r2SCAN run on AcN2Os (No. 123) finished: room-temperature resistivity = 11.0 uOhm cm
r2SCAN, of the electrons alone, at long wavelengths run on CaS2Sn (No. 141) finished: refractive index anisotropy (Δn) = 1.226, refractive index (RI) = 3.630
r2SCAN, for the best-conducting or the mean polarisation run on Ga4Al6Sn (I4/mmm) finished: lowest plasmon resonance energy (max-conductivity or avg. polarization) = 14.93 eV
RPBE run on HLi2O4P (No. 31), compare: mixture finished: RPBE band gap = 5.05 eV
r2SCAN run on BaNO2Pa (No. 127) finished: theoretical density = 8.05 g/cc, E_hull (compound itself excluded from the hull) = -27 meV/atom, cohesive energy per atom = 6.76 eV per atom
r2SCAN run on HLi (No. 194) finished: net magnetic moment μ = 0.00 μB/atom
r2SCAN run on BiCsO2 (No. 15) finished: static εr = 11.7
r2SCAN+rVV10 run on Rb2SeCl4 (P4/mmm) finished: heavier-carrier mean m* = 2.73 mₑ, heavier-to-lighter carrier mean effective mass ratio = 3.36